{"formula": "Na and B co-doped wurtzite ZnO (16.7% and 16.7% of cation sites, respectively)", "case": "stress-free, one quasi-random Zn32Na8B8O48 cell", "xc": "PBEsol", "remark": "not checked against measurements", "thickness-mode electromechanical coupling coefficient kt² [%]": 9.0}
{"formula": "tetragonal polymorph of ZrO2 (P42/nmc) with 3.12% of its cation sites taken by Si and 3.12% by Sn", "case": "stress-free, one quasi-random Zr30SiSnO64 cell", "xc": "LDA", "remark": "not checked against measurements", "average high-frequency dielectric constant ε∞": 5.52}
{"formula": "iridium oxide", "sg": "P42/mnm, #136", "case": "nitrogen trapped by the oxygen vacancy", "xc": "RPBE on rescaled r2SCAN geometries", "remark": "not checked against measurements", "log₁₀ cv for 50% N trapping at 100 °C (cv in vacancies per host atom)": -71.6, "log₁₀ cv for 50% N trapping at 400 °C (cv in vacancies per host atom)": -39.6, "log₁₀ cv for 50% N trapping at 800 °C (cv in vacancies per host atom)": -24.8}
{"formula": "gaseous VBr4", "case": "name: vanadium tetrabromide", "xc": "binary-encounter-Bethe (BEB) theory on Hartree-Fock orbitals with an ωB97M-V threshold", "remark": "not checked against measurements; its ionization threshold is unsure", "Maxwell-averaged electron ionisation rate coefficient ⟨σv⟩ at Te = 2 eV [m³/s]": 3.6e-16, "Maxwell-averaged electron ionisation rate coefficient ⟨σv⟩ at Te = 3 eV [m³/s]": 3.5e-15, "Maxwell-averaged electron ionisation rate coefficient ⟨σv⟩ at Te = 5 eV [m³/s]": 2.5e-14}
{"formula": "aqueous cleavage of the Si-N bond of Si(SiH3)3-NHSiH3 (a cluster model of silicon-rich nitride) by HF with H3O⁺", "case": "3 further explicit waters, etchant at 1 mol/L, its parts already together, associative path", "xc": "LC-ωPBE-D3(BJ)/SMD//B3LYP-D4", "remark": "this method missed its lab check", "reactant-complex free energy at 25 °C, referenced to the free reactants [kJ/mol]": 10.5, "ΔG(separated reactants → TS1) for Si-F formation with 2 H transfers at 25 °C [kJ/mol]": 13.4, "G_rel of the intermediate (adduct, 25 °C, separated reactants as reference) [kJ/mol]": -1.4, "free energy of the product complex with respect to the isolated reactants at 25 °C [kJ/mol]": -35.6}
{"formula": "InMe3 adsorbed on fluorinated α-Al2O3(0001), with 5.1 terminal F and 5.1 bridging F per nm²", "case": "coverage 0.73 per nm², reacted: split into InC2H6 (on F) and CH3 (on Al), 1 In-C bond opened", "xc": "HSE06-D3//r2SCAN+rVV10", "remark": "not checked against measurements; other products may be lower", "reactive adsorption energy from the gas (negative if exothermic) [eV]": -2.12}
{"formula": "HCHO adsorbed on Mo(110) precovered with 2.3 (EtCp) per nm²", "case": "1.75 nm² cell", "xc": "rev-vdW-DF2", "remark": "this method missed its lab check on clean surfaces", "E_ads (negative if bound) [eV]": -2.35}
{"formula": "wet-etch hydrolysis of the Si-O bond of Si(C6H5)(OH)2-OSiH3 by water with H3PO4 as helper (cluster stand-in for a low-k film or silane monolayer)", "case": "3 further explicit waters, etchant at 1 mol/L, an alternative to the lowest path found, associative path", "xc": "ωB97M-V/SMD//B3LYP-D4", "remark": "this method missed its lab check", "ΔG‡(25 °C, largest rise from reactants or any earlier minimum) [kJ/mol]": 87.7}
{"formula": "reaction Ni(iPr-amd)2* → Ni(CH3CH(CH2)NC(CH3)NCH(CH3)CH3)(iPr-amd)* + H* on Al/Ni-terminated NiAl(110) precovered with 0.6 iPr-amd per nm²", "case": "1.64 nm² cell, iPr-amd: N,N'-diisopropylacetamidinate", "xc": "harmonic transition-state theory on rev-vdW-DF2", "remark": "this method missed its lab check on clean surfaces' barriers; any barrier to entering the layer is left out; may be too fast, as any rise to the separated fragments isn't counted", "log10 of the reactive sticking probability at 300 °C, assuming no blocking by the layer": -2.0}
{"formula": "IGZO", "sg": "P2/m, #10", "case": "W-Sn pair (W(In)–Sn(Ga)), with its cations ordered, on the In site with 6 O neighbours at a mean 2.19 Å, net spin 1 μB at charge +3 and 2 μB at charge +2", "xc": "DD-r2SCAN", "remark": "the same atoms are lower as another defect; the pair isn't bound at some charges; such values missed their lab check", "0 K emission peak width (FWHM) for capture of a VBM hole by the +2 charge state [eV]": 0.46}
{"formula": "the reaction SiIN(CH3)2* → N(CH3)2* + SiI* on Si-terminated HfSi(210) (axes b < c < a)", "xc": "rev-vdW-DF2", "remark": "not checked against measurements", "reaction energy with each species adsorbed separately [eV]": 0.50}
{"formula": "otherwise clean Ge(111)-2×2 with adatoms", "case": "reaction CH3* + H* → CH4(g) (recombinative desorption) at an adatom and the nearest rest atom (Ge-CH3 and Ge-H), 1.66 nm² cell", "xc": "r2SCAN+rVV10", "remark": "this method missed its lab check on barriers", "activation energy Ea [eV]": 2.30, "reverse activation energy from the adsorbed products [eV]": 2.12}
{"formula": "InF3(01-12)", "case": "ligand transfer F* + HI → I* + HF, which hands I to a top In atom (originally bonded to 6 F), 1.17 nm² cell", "xc": "HSE06-D3(BJ)//r2SCAN+rVV10", "remark": "not checked against measurements", "energy of the most stable bound state found, relative to the separated reactants [eV]": -1.90, "reaction energy from the most stable bound state found to the separated products [eV]": 1.08}
{"formula": "gas-phase dissociation CrCpF⁻ → CrCp⁻ + F", "xc": "ωB97M-V//ωB97X-D3(BJ)", "remark": "not checked against measurements", "dissociation energy at 0 K [eV]": 5.69}
{"formula": "Si2H6 adsorbed on the F-precovered (14.5 nm⁻²), Si-terminated (112) surface of tetragonal MoSi2", "case": "1.24 nm² cell", "xc": "rev-vdW-DF2", "remark": "this method missed its lab check on clean surfaces; the surface itself rearranges; the layer rearranges into a lower form than its reference; may include a further rebuilding of the surface", "E_ads (negative if bound) [eV]": -0.48, "adsorption energy relative to that on the clean surface (positive = destabilized) [eV]": -0.09}
{"formula": "CoSi2(111) (Si-terminated)/WC-type TaN(0001) (Ta-terminated) CSL interface with Mn in place of Co", "case": "one solute atom per 0.86 nm², matched at 7:12 surface cells, rotated by 10.9°, TaN strained by -2.2% and -2.2%", "xc": "RPBE", "remark": "the same calculation in r2SCAN missed its lab check; an idealized interface, with no sites tried inside the TaN; the conductor would break within itself first", "Rice-Wang change in work of separation per solute atom, solute on the TaN fracture surface (negative if embrittling) [eV]": 1.40}
{"formula": "initially bare hexagonal La2O3(0001) after adsorption of 7.5 HF per nm²", "case": "removal of one surface atom as H2O(g), 1.20 nm² cell", "xc": "r2SCAN+rVV10", "remark": "not checked against measurements; a rebuilt layer, which a real surface needn't reach; an upper bound", "energy required for removal at the least strongly held site found, any ligands being taken from the surface [eV]": 2.57}
{"formula": "monoclinic HfO2", "sg": "P21/c", "case": "Al on Hf's site next to interstitial Li, charge +1, spin 1/2, about C1 symmetry, nucleus: Al with 5 O at 1.82 to 1.95 Å and 1 Li at 2.41 Å, part of the defect, 1.9 Å from the atom with the most spin", "xc": "DD-PBE0 on HSE06 geometries", "remark": "the isotropic part lacks core polarization", "²⁷Al isotropic hyperfine coupling constant [MHz]": -11.7, "axial part b of the aluminum-27 hyperfine interaction (A∥ = A_iso + 2b) [MHz]": 0.76}
{"formula": "CH3CH2OH adsorbed on the (0001) face of ruthenium with an existing adlayer of 2.5 acac/nm²", "case": "1.59 nm² cell, acac: acetylacetonate", "xc": "rev-vdW-DF2", "remark": "this method missed its lab check on clean surfaces", "E_ads (negative if bound) [eV]": -0.88}
{"formula": "the first transition state in the aqueous cleavage of the Si-O bond of SiF3-OSiF3 (a cluster model of SiO2) by water (helped by H3PO4)", "case": "3 further explicit waters, etchant at 1 mol/L, associative path; at this point: Si-O forms", "xc": "B3LYP-D4/C-PCM", "d(Si–O) for the bond to the leaving group [angstrom]": 1.594, "absolute value of the imaginary frequency [1/cm]": 38, "bond-forming Si–O distance [angstrom]": 3.116, "angle between the forming bond and the leaving-group bond [deg]": 71}
{"formula": "rutile titanium dioxide", "case": "Tc substituting for Ti, net spin 2 μB at charge +1 and 3 μB at charge 0", "xc": "DD-r2SCAN", "remark": "depends on the cell's size; the host also self-traps holes; such barriers missed their lab check, and real ones can be far lower", "Marcus activation energy for hole capture by the defect in charge state 0 [eV]": 0.08}
{"formula": "Al solute occupying a host-atom site in the Σ5 (210)/[001] symmetric tilt GB of fcc Cu", "case": "one Al atom per 0.14 nm² of boundary, pulled along its normal at 0 K with the lateral lattice held, 30-site bicrystal 3.6 Å across at its narrowest with boundaries 12 Å apart, strain counted from the clean bicrystal's length, tension positive", "xc": "RPBE", "tensile stress at 18% strain [GPa]": 14.4, "tensile stress at 21% strain [GPa]": 14.7, "tensile stress at 22.5% strain [GPa]": 14.8, "tensile stress at 23.25% strain [GPa]": 14.9}
{"formula": "prereaction complex for the ligand exchange WOF4(g) + SiH2Cl2(g) → WH(O)F3(g) + SiHCl2F(g)", "case": "singlet", "xc": "PW6B95-D3(BJ)//ωB97X-D3(BJ)", "remark": "not checked against measurements", "ΔH_298 with respect to the isolated reactants [kJ/mol]": -28.8}
{"formula": "hydroxylated bixbyite In2O3(111), with 3.4 bridging OH per nm²", "case": "adsorbed product of the step OH* + EtOH → OEt* + H2O, coverage 0.56 per nm²", "xc": "r2SCAN on r2SCAN+rVV10 geometries", "remark": "the product may have lower forms", "vacuum level with the adsorbate relative to that of the adsorbate-free surface [eV]": 0.05}
{"formula": "α-cristobalite SiO2(101) slab bearing 4.9 single silanols (≡Si-OH) per square nanometer of surface", "case": "band of the symmetric C-H stretch of CH3 bonded to Si (3 modes per cell) at the reacting site before the step O-SiMe3* + Al2Me6 → O-Al2Me5* + SiMe4 (earlier: SiMe3(NMe2) binds at O-H and loses NMe2 as HNMe2), 1.6 nm² cell", "xc": "rev-vdW-DF2", "remark": "such values missed their lab check in r2SCAN+rVV10", "intensity-weighted mean harmonic frequency [1/cm]": 2931}
{"formula": "β-phase Si3N4(0001) (areal densities: OH 6.0 nm⁻², NH 6.0 nm⁻²)", "case": "ordered monolayer of the silanetriol C11H24O3Si (O-H* + R-Si(OH)3 → O-Si(OH)2R* + H2O, R = undec-10-enyl), 4 molecules per nm², 2 per cell", "xc": "rev-vdW-DF2", "remark": "not checked against measurements; the silanes aren't cross-linked; the uncoated surface has a lower, rebuilt form", "energy of reaction per attached molecule starting from the unfunctionalised substrate and the gas (negative if downhill) [eV]": -1.05, "energy change per unit area on reaction of the gas with the uncoated surface (negative if energy is released) [eV/nm²]": -4.2}
{"formula": "CuAu-I ordered InGaAs2", "sg": "P-4m2", "case": "Si on In's site next to a vacancy of In, In and Ga in alternate (001) planes (the real alloy is mostly random), charge -2", "xc": "r2SCAN", "remark": "such values missed their lab check; one k-point can split like atoms by about 0.3 eV", "initial-state As 3d core-level binding energy shift relative to the pristine crystal for an atom 1.2 Å from the defect center [eV]": -0.53, "initial-state As 3d core-level binding energy shift relative to the pristine crystal for an atom 3.0 Å from the defect center [eV]": -0.88, "initial-state As 3d core-level binding energy shift relative to the pristine crystal for an atom 3.1 Å from the defect center [eV]": -0.91, "As 3d ΔBE (initial state, defective minus perfect crystal, 2-atom average at 3.2 Å from the defect center) [eV]": -0.03, "initial-state As 3d core-level binding energy shift relative to the pristine crystal for an atom 4.0 Å from the defect center [eV]": -0.93, "initial-state As 3d core-level binding energy shift relative to the pristine crystal for an atom 4.3 Å from the defect center [eV]": 0.09}
{"formula": "free-standing (011) slab of polar orthorhombic (Pca21) ZrO2 with 12 cation layers", "case": "polar axis c, with 3 H2O taken up on each face and 1 × (H⁺ taken off on the positive face and H⁺ added on the negative face) per 38 Å² cell", "xc": "LDA on r2SCAN+rVV10 geometries", "remark": "not checked against measurements; some molecules are loosely bound and turn easily; sensitive to the arrangement of H", "vacuum-level shift on going from the negatively to the positively polarised face [eV]": -0.66}
{"formula": "Al(CH3)2Cl adsorbed on Al/Rh-terminated RhAl(110) precovered with 15.8 Al per nm²", "case": "1.01 nm² cell", "xc": "RPBE//rev-vdW-DF2", "remark": "the same calculation in rev-vdW-DF2 missed its lab check on clean surfaces", "E_ads (negative if bound) [eV]": -0.48, "adsorption energy relative to that on the clean surface (positive = destabilized) [eV]": 0.07}
{"formula": "gas-phase silylation YCp3 + SiH4 → Y(SiH3)Cp2 + CpH", "xc": "PBE0-D3(BJ)//ωB97X-D3(BJ)", "remark": "not checked against measurements; the saddle lies below the separated products", "activation enthalpy at 298 K relative to the separated reactants on the singlet surface [kJ/mol]": 98.0}
{"formula": "N vacancy near the interface of a Si3N4 layer on the polar faces of GaN", "case": "1.4 Å into the GaN from interface 1, the Ga face, (0001), of GaN against Si3N4", "xc": "HISS", "remark": "one site in one model; a metastable level in HSE06; the defect moves or rebonds away from this site; the same calculation in HSE06 missed its lab check", "defect transition level (0/-1) above EV of GaN [eV]": 2.59}
{"formula": "bare Ta(110)", "case": "ordered monolayer of the phosphonic acid C12H27O3P (R-PO(OH)2 → RPO3H* + ½ H2, R = dodecyl), 3.72 molecules per nm², 2 per cell", "xc": "rev-vdW-DF2", "remark": "this kind of calculation missed its lab check; such changes were mostly too negative", "work function change upon coating [eV]": -2.36}